Simulation summary

BTe (space group P-3m1) by CAM-B3LYP -> computed band-gap energy 4.98 eV
rhombohedral Ti7TaC4 (space group R3m) by PBEsol -> computed band-gap energy 0.00 eV
Fr2TiCl6 (space group Fm-3m) by DD-r2SCANH -> computed band-gap energy 5.37 eV
trigonal silver dicyanamide (AgC2N3), shear strain of +6.75% between the [0001] and [11-20] directions by PBEsol+D3 -> computed band-gap energy 3.15 eV
Mn3FeAl4 (space group P4/mmm) by LDA -> computed band-gap energy 0.00 eV
cubic Ag4Cu4BiSb3 (space group P-43m) by HISS -> computed band-gap energy 0.00 eV
tetragonal LiAgGa2S4 (space group I-4) by DD-r2SCANH -> computed band-gap energy 3.77 eV
cubic Hf4C3N (space group Pm-3m) by HISS -> computed band-gap energy 0.00 eV
TiMoAl (space group P63/mmc) by HSE06 -> computed band-gap energy 0.00 eV
tetragonal TaTiCo6 (space group P4/mmm) by HSE06 -> computed band-gap energy 0.00 eV
La3ScS (space group Pm-3m) by M06-SX -> computed band-gap energy 0.00 eV
monoclinic BiSbSe3 (space group P2/m) by r2SCAN+D3(BJ) -> computed band-gap energy 0.36 eV
orthorhombic MgLa2 (space group Cmcm), (001) biaxial strain, ε = +1% by N12-SX -> computed band-gap energy 0.00 eV
orthorhombic SnCdSe2 (space group Pmmn), constrained to the SnZnSe2 lattice by rVV10 -> computed band-gap energy 0.00 eV
Ga2Al3Sb3As2 (space group Imm2) by HSE06 -> computed band-gap energy 1.35 eV
cubic ordered Mg0.5Zn0.5Sc (space group Fm-3m) by HSE06 -> computed band-gap energy 0.00 eV